Computed values

formula; system; theory; result
gaseous Ir(acac)(CO)2; acac: acetylacetonate; PBE0-D3(BJ); "dipole moment μ 4.69 D; HOMO energy -6.84 eV; computed frontier orbital energy gap 5.11 eV; vibrational zero-point energy 345.7 kJ mol⁻¹; entropy S°(T) at T = 298 K 473 J/(mol K)"
gaseous HfCl4(py); name: tetrachloro(pyridine)hafnium; ωB97M-V without VV10//ωB97X-D3(BJ); μ 8.12 D
an isolated pair of neutral C and Co atoms; lowest electronic state found, positive if the Co end is positive; scalar-relativistic r²SCAN; μ(R = 1.4 Å) 1.65 D
gaseous Ga(NMe2); -; PBE0-D3(BJ); "electric dipole moment 0.62 D; HOMO level -6.02 eV; computed E_LUMO − E_HOMO 4.78 eV; zero-point correction 211.9 kJ mol⁻¹; entropy at 298 K and standard pressure 316 J/(mol K); harmonic vibrational frequency of the most intense IR band 2965 1/cm"
gaseous HCOOH; -; ωB97X-D3(BJ); dipole moment μ 1.52 D
gaseous Si(CH3)3(OSiH2OSiH2N(CH3)2); -; ωB97X-D3(BJ); dipole moment μ 1.60 D
gaseous CoCp(CO)(PEt3); -; PBE0-D3(BJ); "electric dipole moment 3.71 D; HOMO level -5.04 eV; computed E_LUMO − E_HOMO 4.68 eV; zero-point correction 774.5 kJ mol⁻¹; entropy at 298 K and standard pressure 566 J/(mol K); harmonic vibrational frequency of the most intense IR band 2032 1/cm"
isolated neutral He–Cu atom pair; lowest electronic state found, positive when Cu carries the partial positive charge; scalar-relativistic r²SCAN; "μ(R = 1.2 Å) -2.39 D; μ(R = 1.3 Å) -2.34 D; μ(R = 1.4 Å) -2.24 D; μ(R = 1.5 Å) -2.11 D; μ(R = 1.6 Å) -1.96 D; μ(R = 1.8 Å) -1.62 D"
gaseous InH2(OMe); name: dihydrido(methoxo)indium; ωB97M-V without VV10//ωB97X-D3(BJ); μ 1.67 D
gaseous NiCpH; name: (cyclopentadienyl)hydridonickel; ωB97M-V without VV10//ωB97X-D3(BJ); μ 1.97 D
gaseous [Cd(OiPr)2]2; -; PBE0-D3(BJ); "electric dipole moment 0.01 D; HOMO level -6.80 eV; computed E_LUMO − E_HOMO 5.58 eV; zero-point correction 1024.0 kJ mol⁻¹; entropy at 298 K and standard pressure 750 J/(mol K); harmonic vibrational frequency of the most intense IR band 1192 1/cm"
gaseous BH2N(C(CH3)(NCH(CH3)2))(CH(CH3)2); -; PBE0-D3(BJ); "dipole moment μ 3.70 D; HOMO energy -6.23 eV; computed frontier orbital energy gap 5.87 eV; vibrational zero-point energy 700.6 kJ mol⁻¹; entropy S°(T) at T = 298 K 495 J/(mol K)"
gaseous NBr2; -; PBE0-D3(BJ); "electric dipole moment 0.87 D; HOMO level -7.67 eV; computed E_LUMO − E_HOMO 4.11 eV; zero-point correction 8.6 kJ mol⁻¹; entropy at 298 K and standard pressure 295 J/(mol K); harmonic vibrational frequency of the most intense IR band 649 1/cm"
gaseous TiCpEt3; -; PBE0-D3(BJ); "electric dipole moment 0.48 D; HOMO level -6.73 eV; computed E_LUMO − E_HOMO 5.59 eV; zero-point correction 723.7 kJ mol⁻¹; entropy at 298 K and standard pressure 532 J/(mol K); harmonic vibrational frequency of the most intense IR band 3021 1/cm"
gaseous CH3CH(CH3)NCCHNC(CH3)CH3; -; PBE0-D3(BJ); "dipole moment μ 1.89 D; HOMO energy -5.86 eV; computed frontier orbital energy gap 5.45 eV; vibrational zero-point energy 543.9 kJ mol⁻¹; entropy S°(T) at T = 298 K 455 J/(mol K)"
gaseous Mn(iPr-amd); name: (N,N'-diisopropylacetamidinato)manganese; ωB97M-V without VV10//ωB97X-D3(BJ); μ 3.04 D